First-principles data

* Mg at the Σ5(001) twist GB in fcc Ir, substituting for Ir, 2.71 solute atoms per nm²: PBEsol with spin–orbit coupling + Landauer transport (remark: the same calculation in r2SCAN missed its lab check on pure metals' clean boundaries; may not be converged) specific resistance added to the clean boundary's 0.2 fΩ m², specific resistance 0.811 fΩ m², mean electron reflection probability 60.9 %, Landauer conductance per area 0.7511 ×10¹⁵ S/m²
* Cu at the Σ5 (210)[001] symmetric tilt grain boundary in bcc W, substituting for W, 1.11 solute atoms per nm²: LAK + Landauer transport (remark: the same calculation in r2SCAN missed its lab check on pure metals' clean boundaries; may not be converged) specific resistance added to the clean boundary's 0.070 fΩ m², specific resistance 1.66 fΩ m², mean electron reflection probability 55.3 %, Landauer conductance per area 0.3338 ×10¹⁵ S/m²
* Mn at the Σ3(112)[1-10] symmetric tilt GB in fcc Cu, substituting for Cu, 1.6 solute atoms per nm²: LDA + Landauer transport (remark: the same calculation in r2SCAN missed its lab check on pure metals' clean boundaries; the functionals differ widely on the added resistance; what a magnetic solute adds depends strongly on the functional; may not be converged) specific resistance added to the clean boundary's 0.080 fΩ m², specific resistance 0.181 fΩ m², mean electron reflection probability 17.0 %, Landauer conductance per area 0.9361 ×10¹⁵ S/m²